Calculated properties

tetragonal ordered ZnTe0.25Se0.25S0.5 (P-42m, #111) / PBEsol+D3(BJ) / E_form: -0.51 eV atom⁻¹
zinc-blende gallium(III) phosphide (F-43m, #216), As-on-P substitution (AsP), 1 in every 16 substituted / HSE06@PBE / calculated widest gap in the density of states around EF: 2.174 eV / calculated occupied-unoccupied gap: 2.174 eV [experiment: undoped GaP (cubic, F-43m): band gap 2.26 eV (300 K)]
orthorhombic ordered MnGa0.5Al0.5 (Pmmm, #47), (110)-oriented surface, d_slab = 13.0 Å / PW91 (remark: doubtful: it includes the strain energy of another functional's geometry) / surface energy γ: 1.50 J m-2
HfMoS4 (P-6m2), neutral Mo-on-Hf antisite, 24-atom cell / PBE+D3(BJ) / DOS near EF (about ±0.4 eV): 0.310 states/eV per atom
monoclinic SnInAg (Cm, #8), (010)-oriented surface, d_slab = 10.6 Å / GGA-PBEsol (remark: doubtful: it includes the strain energy of another functional's geometry) / surface energy γ: 0.67 J m-2
tetragonal AlZnMn2 (P4/mmm, #123), (110)-oriented surface, d_slab = 5.7 Å / LDA / net magnetization: 1.52 μB/atom
2H-WTe2 (P63/mmc), sheet, 1 layer / optB88-vdW / reciprocal of the direction-averaged inverse hole effective mass: 0.429 m₀
white tin (tin), (100)-oriented surface, d_slab = 17.8 Å / GGA-PBE (remark: doubtful: the k-mesh, or the interpolation on it, may be too coarse) / DOS near EF (about ±0.2 eV): 0.526 states/eV per atom
monoclinic ordered In0.75Ga0.25N (Pm, #6), neutral In antisite on the Ga site (InGa) (site 2 of 2), simulation box of 32 atoms / GGA-PBE / average outward movement of the atoms coordinating the defect site: 0.153 Å / maximum atomic displacement in the host lattice: 0.156 Å
Si5C3, 2D sheet / GGA-PBE (remark: doubtful) / average in-plane Young's modulus of the sheet: 124.2 N/m
fluorite-type strontium chloride, (111)-oriented surface, d_slab = 8.0 Å / PBE+D4 / surface energy γ: 0.27 J m-2
W3MoS2Te6 (Pm), Cl substituting for Te (site 1 of 6), 16.7% Cl / r²SCAN / DOS near EF (about ±0.4 eV): 0.243 states/eV per atom
BiSbSeTe2, neutral Te vacancy (VTe) (next to 3 Sb) in a sheet, simulation box of 35 atoms / GGA-PBE / ionization energy: 4.68 eV
monoclinic In6Te3Se2S (Cm, #8) / PBEsol+D3(BJ) (remark: doubtful: it includes the strain energy of another functional's geometry) / alloy formation enthalpy from the Cm parent compounds In6Se5S and In6Te5S: 11.29 meV/atom
cubic CdCa3Rb4Cl12 (Im-3m, #229) / RPBE / conduction-band effective mass: 0.55 m₀
monoclinic ordered In0.5Sc0.25Al0.25N (Cm, #8), (010)-oriented surface, d_slab = 6.9 Å / GGA-PBE / surface energy γ: 1.30 J m-2
Cd2PI (R3m), (11-20) surface, 6.5 Å film / GGA-PBEsol / ionization energy: 5.44 eV
orthorhombic ordered Ta0.5Nb0.5As0.5P0.5 (Imm2, #44), Ti-on-Nb substitution (TiNb), 20% Ti-doped / LAK / DOS near EF (about ±0.4 eV): 0.240 states/eV per atom
monoclinic Bi2SbAsS4I4 (Pm, #6) / PBE+D3 / conduction-band effective mass: 0.33 m₀
tetragonal NiCuSrAs2 (I-4m2, #119), (100)-oriented surface, d_slab = 8.3 Å / GGA-PBEsol / E_vac − EF: 3.76 eV
triclinic NbHf3Sr4O12 (P-1, #2) / SevenNet-0 (machine-learned potential) / Hill shear modulus: 66.83 GPa / isotropic Young's modulus in the Voigt–Reuss–Hill (VRH) scheme: 174.6 GPa / Γ-point frequency of the computational cell's topmost phonon branch: 736.7 1/cm / alloy formation enthalpy from the Pnma parent compounds SrHfO3 and SrNbO3: 24.76 meV/atom / ν_VRH: 0.306 / vL (polycrystal): 5.836 km s⁻¹
HfGeSi4N8 (I-4) / GFN1-xTB (tight binding) (remark: doubtful) / reciprocal of the direction-averaged inverse hole effective mass: 6.497 m₀
Cr2TiS4 (C2/m) / r²SCAN / net magnetization: 0.91 μB/atom
TiSSe (P-3m1), neutral Ti vacancy (next to 6 S), 24-atom cell / LDA / DOS near EF (about ±0.4 eV): 0.467 states/eV per atom